Computed values

a single Cu adatom at an A step (with a square microfacet), with Co in every second site of its edge, of Cu(111) by PBEsol (remark: the same calculation in r2SCAN+rVV10 missed its lab check on barriers; the added element's arrangement is assumed) → upper-terrace diffusion barrier (hopping) 0.078 eV, diffusion barrier for hopping along the lower step edge 0.422 eV, E_hop for descent over the step (from the upper edge) 0.559 eV, Ehrlich-Schwoebel (ES) barrier, hopping mechanism, as descent saddle minus terrace saddle 0.339 eV, energy barrier for an adatom at the upper step edge to descend by exchange with a step-edge atom 0.416 eV, ΔE_ES for the exchange mechanism, E_TS(descent) − E_TS(terrace) 0.197 eV
Ru/Rh(100), single adatom at a close-packed step by RPBE (remark: the same calculation in r2SCAN+rVV10 missed its lab check on barriers; functionals disagree on its spin) → upper-terrace diffusion barrier (hopping) 0.995 eV, diffusion barrier for hopping along the lower step edge 0.795 eV, E_hop for descent over the step (from the upper edge) 1.288 eV, Ehrlich-Schwoebel (ES) barrier, hopping mechanism, as descent saddle minus terrace saddle 0.434 eV, energy barrier for an adatom at the upper step edge to descend by exchange with a step-edge atom 0.790 eV, ΔE_ES for the exchange mechanism, E_TS(descent) − E_TS(terrace) -0.064 eV
Co/Co(0001), single adatom at an A-type step by RPBE (remark: the same calculation in r2SCAN+rVV10 missed its lab check on barriers) → upper-terrace diffusion barrier (hopping) 0.115 eV, diffusion barrier for hopping along the lower step edge 0.400 eV, E_hop for descent over the step (from the upper edge) 0.665 eV, Ehrlich-Schwoebel (ES) barrier, hopping mechanism, as descent saddle minus terrace saddle 0.665 eV, energy barrier for an adatom at the upper step edge to descend by exchange with a step-edge atom 0.358 eV, ΔE_ES for the exchange mechanism, E_TS(descent) − E_TS(terrace) 0.359 eV
a single Mo adatom at a close-packed step of Ta(110) by r²SCAN+rVV10 (remark: this method missed its lab check on barriers; the program warned about an electronic state; the slab's magnetism may be an artefact) → upper-terrace diffusion barrier (hopping) 0.564 eV, E_hop for descent over the step (from the upper edge) 2.161 eV, energy barrier for an adatom at the upper step edge to descend by exchange with a step-edge atom 0.343 eV
single adatom of W at a step of type A (square microfacet) on Pt(111) by PBEsol (remark: the same calculation in r2SCAN+rVV10 missed its lab check on barriers; the adatom is metastable, as it's lower once it enters or rearranges the surface) → upper-terrace diffusion barrier (hopping) 0.221 eV, diffusion barrier for hopping along the lower step edge 1.185 eV, E_hop for descent over the step (from the upper edge) 1.458 eV, Ehrlich-Schwoebel (ES) barrier, hopping mechanism, as descent saddle minus terrace saddle 1.009 eV, energy barrier for an adatom at the upper step edge to descend by exchange with a step-edge atom 0.075 eV, ΔE_ES for the exchange mechanism, E_TS(descent) − E_TS(terrace) -0.375 eV
isolated Ru adatom at the A step of stepped Ru(0001), the step having a square microfacet and Cu in every third edge site by r²SCAN+rVV10 (remark: this method missed its lab check on barriers; the program warned about an electronic state; the slab's magnetism may be an artefact; the added element's arrangement is assumed) → upper-terrace diffusion barrier (hopping) 0.663 eV, Ehrlich-Schwoebel (ES) barrier, hopping mechanism, as descent saddle minus terrace saddle 0.580 eV, ΔE_ES for the exchange mechanism, E_TS(descent) − E_TS(terrace) 0.138 eV
a single Ir adatom at an A step (with a square microfacet), with Mg in every second site of its edge, of Ir(111) by RPBE (remark: the same calculation in r2SCAN+rVV10 missed its lab check on barriers; the adatom is metastable, as it's lower once it enters or rearranges the surface; the added element's arrangement is assumed) → upper-terrace diffusion barrier (hopping) 0.532 eV, diffusion barrier for hopping along the lower step edge 1.314 eV, E_hop for descent over the step (from the upper edge) 0.954 eV, Ehrlich-Schwoebel (ES) barrier, hopping mechanism, as descent saddle minus terrace saddle 0.124 eV, energy barrier for an adatom at the upper step edge to descend by exchange with a step-edge atom 0.247 eV, ΔE_ES for the exchange mechanism, E_TS(descent) − E_TS(terrace) -0.583 eV
single Mo atom adsorbed at the B step edge (triangular microfacet) of Au(111) by PBEsol (remark: the same calculation in r2SCAN+rVV10 missed its lab check on barriers; the adatom is metastable, as it's lower once it enters or rearranges the surface) → upper-terrace diffusion barrier (hopping) 0.110 eV, diffusion barrier for hopping along the lower step edge 0.519 eV, E_hop for descent over the step (from the upper edge) 0.524 eV, Ehrlich-Schwoebel (ES) barrier, hopping mechanism, as descent saddle minus terrace saddle 0.382 eV, energy barrier for an adatom at the upper step edge to descend by exchange with a step-edge atom 0.016 eV, ΔE_ES for the exchange mechanism, E_TS(descent) − E_TS(terrace) -0.126 eV
homoepitaxial Mo adatom at a close-packed step of Mo(110), W solute atoms sitting in every other site of the step edge by r²SCAN+rVV10 (remark: this method missed its lab check on barriers; the slab's magnetism may be an artefact; the added element's arrangement is assumed) → upper-terrace diffusion barrier (hopping) 0.675 eV, diffusion barrier for hopping along the lower step edge 0.758 eV, E_hop for descent over the step (from the upper edge) 1.690 eV, Ehrlich-Schwoebel (ES) barrier, hopping mechanism, as descent saddle minus terrace saddle 1.341 eV, energy barrier for an adatom at the upper step edge to descend by exchange with a step-edge atom 0.815 eV, ΔE_ES for the exchange mechanism, E_TS(descent) − E_TS(terrace) 0.466 eV